Computed values

## KTaO3 (space group Pm-3m), As substituting for Ta, 25% As
TASK results
onset of strong absorption (10 per μm): 4.374 eV
reflectance at 589 nm: 12.91 %
refractive index at 589 nm: 2.122
extinction coefficient at 589 nm: 0.000
refractive index at 193 nm: 1.878
extinction coefficient at 193 nm: 1.186

## monoclinic Ag4SiGeS6 (space group Cm)
DD-r2SCANH results
onset of strong absorption (10 per μm): 2.926 eV
reflectance at 589 nm: 20.54 %
refractive index at 589 nm: 2.658
extinction coefficient at 589 nm: 0.000
refractive index at 193 nm: 2.526
extinction coefficient at 193 nm: 1.479

## monoclinic Mg4SnSe3Te2 (space group Cm)
HSE06 results
onset of strong absorption (10 per μm): 2.316 eV
reflectance at 589 nm: 33.61 %
refractive index at 589 nm: 3.755
extinction coefficient at 589 nm: 0.129
refractive index at 193 nm: 1.983
extinction coefficient at 193 nm: 2.182

## orthorhombic ZnCd3Se4 (space group Amm2)
r²SCAN results
onset of strong absorption (10 per μm): 2.949 eV
refractive index at 193 nm: 2.164
extinction coefficient at 193 nm: 1.596

## rhombohedral Ag3VS3Se (space group R3m)
r²SCAN results
onset of strong absorption (10 per μm): 1.579 eV
reflectance at 589 nm: 23.46 %
refractive index at 589 nm: 2.717
extinction coefficient at 589 nm: 0.619
refractive index at 193 nm: 1.990
extinction coefficient at 193 nm: 1.154

## triclinic SnPtTeS3 (space group P1)
rev-vdW-DF2 results
onset of strong absorption (10 per μm): 1.066 eV
reflectance at 589 nm: 42.58 %
refractive index at 589 nm: 4.005
extinction coefficient at 589 nm: 1.688
refractive index at 193 nm: 1.754
extinction coefficient at 193 nm: 2.221

## tetragonal Li3PSe4 (space group I-42m)
rMGGAC results
onset of strong absorption (10 per μm): 3.878 eV
reflectance at 589 nm: 14.74 %
refractive index at 589 nm: 2.246
extinction coefficient at 589 nm: 0.000
refractive index at 193 nm: 1.934
extinction coefficient at 193 nm: 0.738

## triclinic Al3Ga3N5P (space group P1)
HSE06 results
onset of strong absorption (10 per μm): 4.760 eV
reflectance at 589 nm: 16.10 %
refractive index at 589 nm: 2.340
extinction coefficient at 589 nm: 0.000
refractive index at 193 nm: 2.978
extinction coefficient at 193 nm: 0.994

## monoclinic Lu4Te3S2O2 (space group C2)
HSE06 results
remark: doubtful: the k-mesh, or the interpolation on it, may be too coarse
onset of strong absorption (10 per μm): 1.768 eV
reflectance at 589 nm: 36.84 %
refractive index at 589 nm: 2.866
extinction coefficient at 589 nm: 1.790

## orthorhombic YLuO3 (space group Pnma)
HSEsol results
onset of strong absorption (10 per μm): 6.823 eV
reflectance at 589 nm: 11.78 %
refractive index at 589 nm: 2.045
extinction coefficient at 589 nm: 0.000
refractive index at 193 nm: 2.675
extinction coefficient at 193 nm: 0.056

## monoclinic Ga2AlB2P5 (space group Cm)
PBEsol results
onset of strong absorption (10 per μm): 2.864 eV
reflectance at 589 nm: 33.90 %
refractive index at 589 nm: 3.786
extinction coefficient at 589 nm: 0.066
refractive index at 193 nm: 1.434
extinction coefficient at 193 nm: 3.115

## Na2ZrTeO6 (space group R-3)
PBEsol results
onset of strong absorption (10 per μm): 4.078 eV
reflectance at 589 nm: 13.11 %
refractive index at 589 nm: 2.135
extinction coefficient at 589 nm: 0.000
refractive index at 193 nm: 1.579
extinction coefficient at 193 nm: 1.095

## monoclinic Pb2Sn2SeTe2S (space group Pm)
r²SCAN results
onset of strong absorption (10 per μm): 1.109 eV
reflectance at 589 nm: 60.04 %
refractive index at 589 nm: 5.190
extinction coefficient at 589 nm: 3.693
refractive index at 193 nm: 1.105
extinction coefficient at 193 nm: 1.558

## SrTeV2O8 (space group C2/m)
r²SCAN results
onset of strong absorption (10 per μm): 2.222 eV
reflectance at 589 nm: 24.59 %
refractive index at 589 nm: 2.959
refractive index at 193 nm: 2.237

## orthorhombic La2SSe2 (space group Cmcm)
Hartree-Fock results
onset of strong absorption (10 per μm): 8.132 eV
reflectance at 589 nm: 12.89 %
refractive index at 589 nm: 2.120
extinction coefficient at 589 nm: 0.000
refractive index at 193 nm: 2.450
extinction coefficient at 193 nm: 0.000

## orthorhombic BaAl4O7 (space group Pmn2_1), Ga atom occupying an Al lattice site (site 2 of 2), 12.5% Ga
PBEsol results
onset of strong absorption (10 per μm): 5.458 eV
reflectance at 589 nm: 8.147 %
refractive index at 589 nm: 1.799
extinction coefficient at 589 nm: 0.000
refractive index at 193 nm: 2.195
extinction coefficient at 193 nm: 0.393